With G₀W₀@r²SCAN, we obtain for Al2GeMgN4 in I-42m, tetragonal a theoretical difference between the direct and fundamental G0W0 band gaps without excitonic effects of 0.00 eV.

Calculations on B2BaSe6 in Cmce, orthorhombic with G₀W₀@r²SCAN yield a theoretical difference between the direct and fundamental G0W0 band gaps without excitonic effects of 0.00 eV.

Calculations on Ruddlesden-Popper O4Sr2Ti with G₀W₀@r²SCAN yield a theoretical difference between the direct and fundamental G0W0 band gaps without excitonic effects of 0.29 eV.